DFT results

formula & symmetry & method & remark & formation energy from the elements [eV/atom] \\
\hline
ZrW2Si6 & C222, no. 21 & DFT-r2SCAN & - & -0.31 \\
CsBrF2 & P6_3/mmc, no. 194 & DFT (LDA) & - & -2.02 \\
In7SnPb & P312, no. 149 & PBEsol+SOC & doubtful: it includes the strain energy of another functional's geometry & 0.00 \\
AuCu7 & Fm-3m & r2SCAN+rVV10 & - & 0.01 \\